{"formula": "B1 calcium sulfide", "case": "(001) slab, slab thickness = 8.5 Å", "xc": "PBE", "surface energy σ [J m-2]": 0.48}
{"formula": "nickel (Ni)", "case": "thin (111)-oriented layer, ~10 Å thick", "xc": "PBEsol", "D(E) averaged from about 0.2 eV below to about 0.2 eV above EF [states/eV per atom]": 1.722, "near-EF spin polarization [%]": -80.08, "max. atomic spin moment ms [Bohr magnetons]": 0.708}
{"formula": "α-titanium", "sg": "P6_3/mmc", "case": "(11-20) slab, slab thickness = 8.8 Å", "xc": "PBE", "remark": "doubtful", "D(E) averaged from about 0.2 eV below to about 0.2 eV above EF [states/eV per atom]": 1.107}
{"formula": "Mg4S2SeTe", "sg": "P3m1", "case": "(11-20) slab, slab thickness = 8.4 Å", "xc": "PBEsol", "mean nearest-neighbor separation [Å]": 2.455, "distance between the top and bottom atomic planes of the slab [Å]": 7.469, "shortest interatomic distance d_min [Å]": 2.358}
{"formula": "MgTaN2", "sg": "P4/mmm", "case": "(110) surface, 10.9 Å film", "xc": "r2SCAN", "D(E) averaged from about 0.2 eV below to about 0.2 eV above EF [states/eV per atom]": 0.165}
{"formula": "TiSi3C4", "sg": "P3m1", "case": "(11-20) surface, 4.7 Å film", "xc": "HSE06", "calculated minimum vertical band gap [eV]": 0.587}
{"formula": "Sr4Ba", "sg": "R-3m", "case": "neutral strontium vacancy (next to 3 Ba and 9 Sr), 35 atoms/cell", "xc": "PBEsol", "D(E) averaged from about 0.4 eV below to about 0.4 eV above EF [states/eV per atom]": 1.436}
{"formula": "TiBaTe3", "sg": "P6_3/mmc", "xc": "LAK", "remark": "doubtful: it includes the strain energy of another functional's geometry", "heat of formation [eV atom⁻¹]": -1.09}
{"formula": "AuSn2Sb2", "sg": "P-1", "case": "neutral Au-on-Sb antisite, 30-atom cell, from the pure elements", "xc": "WC", "remark": "doubtful: it includes the strain energy of another functional's geometry", "formation energy [eV]": 0.07}
{"formula": "MoTiN2", "sg": "P3m1", "xc": "PBE", "a-axis length [Å]": 2.876, "lattice parameter c [Å]": 11.12}
{"formula": "Sn4S5Se3", "sg": "P3m1", "xc": "PBE+D3(BJ)", "a-axis length [Å]": 3.729, "lattice parameter c [Å]": 23.64}
{"formula": "RbCsO6Cl2", "sg": "R3m", "xc": "PBE", "C44 [GPa]": 7.34, "highest phonon frequency at q = 0 for the cell used in the calculation [cm-1]": 898.7, "alloy formation enthalpy from the R3m parent compounds RbO3Cl and CsO3Cl [meV/atom]": 2.819, "VRH Poisson's ratio": 0.268, "aggregate compressional wave velocity VP [km/s]": 2.246, "transverse wave speed cT in a polycrystalline solid [km/s]": 1.265}
{"formula": "SnGa2Ag9", "sg": "P-3m1", "xc": "optB86b-vdW", "D(E) averaged from about 0.4 eV below to about 0.4 eV above EF [states/eV per atom]": 0.318}
{"formula": "rock-salt YN", "sg": "Fm-3m", "case": "neutral Y vacancy, 32-atom cell", "measured": "undoped YN (Fm-3m): band gap = 1.5 eV", "xc": "LDA", "calculated largest energy gap near the Fermi level [eV]": 0.607, "calculated HOMO-LUMO gap [eV]": 0.000}
{"formula": "Au2Pd2Pt3Ni", "sg": "Fmm2", "xc": "revPBE", "magnetic moment per atom [Bohr magnetons per atom]": 0.19}
{"formula": "cubic BaSnO3", "sg": "Pm-3m", "measured": "shear modulus = 99.9 GPa (cubic, ceramic, 298 K, about 95% dense), Young's modulus = 244 GPa (cubic, ceramic), Poisson's ratio = 0.22 (cubic, ceramic, 298 K, about 95% dense, derived from measured E and G)", "xc": "PET-OMat-S (machine-learned potential)", "G_VRH [GPa]": 87.39, "aggregate Young's modulus Y (VRH) [GPa]": 215.2, "C11 [GPa]": 247.8, "C12 [GPa]": 76.30, "C44 [GPa]": 88.50, "VRH Poisson's ratio": 0.231}
{"formula": "BiSn", "sg": "I-4m2", "case": "(100) slab, slab thickness = 18.6 Å", "xc": "LDA", "surface energy σ [J m-2]": 0.42}
{"formula": "RuCoSi2", "sg": "P21", "xc": "PET-OMat-S (machine-learned potential)", "remark": "without LO-TO splitting", "ω_max(Γ) [cm-1]": 443}
{"formula": "rock-salt indium nitride", "case": "(110) slab, slab thickness = 8.2 Å", "measured": "bulk InN (P63mc): band gap = 0.7 eV (300 K, direct)", "xc": "PBE", "calculated band-gap energy [eV]": 0.00}
{"formula": "IGZO (InGaZnO4)", "sg": "R3m", "case": "(11-20) slab, slab thickness = 5.0 Å", "xc": "PBEsol", "ionization energy [eV]": 5.86}
{"formula": "CaC2-type lutetium dicarbide", "xc": "r2SCAN", "average volume per atom [A^3/atom]": 12.7}
{"formula": "BiSrBa", "sg": "I4/mmm", "xc": "PBEsol", "heat of formation [eV atom⁻¹]": -0.76}
{"formula": "kalsilite AlKSiO4", "sg": "P31c", "xc": "PBEsol+D3(BJ)", "calculated largest energy gap near the Fermi level [eV]": 4.628, "calculated HOMO-LUMO gap [eV]": 4.628}
{"formula": "Mo3W", "sg": "R-3m", "case": "(0001) slab, slab thickness = 4.6 Å", "xc": "PBE", "mean nearest-neighbor separation [Å]": 2.479, "distance between the top and bottom atomic planes of the slab [Å]": 3.158, "shortest interatomic distance d_min [Å]": 2.417}
{"formula": "CaHfNi2C2", "sg": "P-4m2", "case": "neutral Ca vacancy, 24-atom cell, from the pure elements", "xc": "SevenNet-l3i5 (machine-learned potential)", "formation energy [eV]": 3.38}
{"formula": "Zn2CdO3", "sg": "R3", "xc": "r2SCAN", "hole eff. mass (directional harmonic avg.) [m_0]": 0.394}
{"formula": "GaInSSe", "sg": "R3m", "case": "2D slab, 1-layer slab", "xc": "PBE+D3", "remark": "doubtful", "EA [eV]": 4.56}
{"formula": "germanium monosulfide (GeS)", "sg": "R3m", "case": "(11-20) slab, slab thickness = 3.8 Å", "measured": "bulk GeS (B16, Pnma): band gap = 1.77 eV", "xc": "HSE06@PBE", "calculated band-gap energy [eV]": 1.72}
{"formula": "Ti3Zr", "sg": "P6_3/mmc", "xc": "PBE", "D(E) averaged from about 0.2 eV below to about 0.2 eV above EF [states/eV per atom]": 1.141}
{"formula": "InB3P2Sb2", "sg": "R3m", "xc": "PET-OMat-S (machine-learned potential)", "average volume per atom [A^3/atom]": 18.4}
{"formula": "PtCdF6", "sg": "R-3", "case": "indium-on-cadmium substitution, 1 out of 4", "xc": "PBE", "a-axis length [Å]": 5.364, "lattice parameter c [Å]": 14.64, "mean distance between the dopant and its 6 nearest neighbours [Å]": 2.133, "relative variation of the volume per atom [%]": 1.638}
{"formula": "rock-salt zirconium nitride", "case": "(001) slab, slab thickness = 18.2 Å", "measured": "ZrN (Fm-3m): work function = 3.9 eV", "xc": "PW91", "workfunction [eV]": 2.01}